Computed values

| formula | space group | case | theory | remark | result |
|---|---|---|---|---|---|
| Ga₂AlP₃ | F222, orthorhombic | - | SevenNet-0 (machine-learned potential) | - | E_form -0.01 eV/atom |
| ordered Hg₀.₂Zn₀.₈Te | Imm2, orthorhombic | (100)-oriented surface, 8.7 Å film | HSE03 | - | electron affinity (EA) 3.46 eV |
| Ge3Bi2S6 | Cm | As substituting for S (site 3 of 6), 1 in 18 | PET-OMat-S (machine-learned potential) | doubtful: it includes the strain energy of another functional's geometry | substitution energy E_sub 0.34 eV |
| PtNi₃Al₄ | I4/mmm, tetragonal | neutral Ni vacancy (next to 8 Al, 5 Ni and 1 Pt), 32-atom cell, from the pure elements | MACE-MPA-0 (machine-learned potential) | - | formation enthalpy 1.04 eV |
| HfPdNi | I4mm, tetragonal | (110)-oriented surface, 4.6 Å film | GGA-PBEsol | - | work function Φ 4.17 eV |
| CeRuSn | C2/m, monoclinic | (001)-oriented surface, 19.2 Å film | HSE06 hybrid DFT | doubtful: it includes the strain energy of another functional's geometry | γ_surf 1.16 J m⁻² |
| SrZn2F6 | P-31m | (11-20) surface, 8.0 Å film | HSE06 hybrid DFT | - | computed electronic band gap 6.61 eV |
| Zr₂S | P3̄m1, trigonal | (112̄0)-oriented surface, 14.1 Å film | GGA-PBEsol | - | γ_surf 1.81 J m⁻² |
| ScAg₃Zn₂ | P6₃/mmc, hexagonal | Sc-site Zr, 1 in 6 | r2SCAN+SOC | doubtful: it includes the strain energy of another functional's geometry | substitution energy E_sub 0.60 eV |
| NiGa5 | I4/mcm | Au substituting for Ni, 1 in 4 | MACE-MPA-0 (machine-learned potential) | - | substitution energy E_sub 0.86 eV |
| LiCaAs | P4/nmm, tetragonal | - | LAK | - | electron effective mass 0.28 m0 |
| ordered In₀.₅Ga₀.₂₅Al₀.₂₅As | I4̄2m, tetragonal | neutral Ga-on-Al antisite, 40-atom cell | TASK | - | computed largest eigenvalue gap in the neighborhood of the Fermi level 1.296 eV; computed E_gap (HOMO-LUMO) 1.296 eV |